Computed values

At the optB88-vdW//rev-vdW-DF2 level, Ni(tmeda)(C2H4)Cl adsorbed on Al-terminated NiAl(100) (tmeda: tetramethylethylenediamine) (remark: the same calculation in rev-vdW-DF2 missed its lab check; a bond is so stretched that an adsorbate may be little more than its pieces; some starts fell apart, so it may be short-lived) shows a ΔE_f (vs. Ni(s), CH₄(g), NH₃(g), HCl(g), H₂(g)) of 3.75 eV.

According to HSE, P-for-In substitution near the interface of pseudomorphic In₀.₅Ga₀.₅As on InP(001) (3.8 Å into the InP from interface 1, at a site bonded to 4 P, Fermi level at the VBM of In0.5Ga0.5As, against black P and tetragonal In) (remark: one site in one model; a hybrid's energy for a metal is a doubtful reference; not checked against measurements) has a ΔH_f (q = +2) of 1.79 eV, a ΔH_f (q = +1) of 2.22 eV, a ΔH_f (q = 0) of 2.76 eV and a ΔH_f (q = -1) of 4.02 eV.

At the rev-vdW-DF2 level, CH₃O on C₂H₅-precovered Ru(0001) (5.9 C₂H₅/nm²) (1.02 nm² cell) (remark: this method missed its lab check on clean surfaces) shows an energy of formation from CH₄(g), H₂O(g) and H₂(g) of 1.15 eV and a weakening of adsorption relative to the clean surface (positive if weaker) of 0.80 eV.

At the optB88-vdW//rev-vdW-DF2 level, COOH on N(CH₃)₂-precovered Mo(110) (4.5 N(CH₃)₂/nm²) (1.12 nm² cell) (remark: the same calculation in rev-vdW-DF2 missed its lab check on clean surfaces; the layer rearranges into a higher form than its reference, and a lower one may exist) shows an energy of formation from H₂O(g), CH₄(g) and H₂(g) of 0.88 eV and a weakening of adsorption relative to the clean surface (positive if weaker) of 0.37 eV.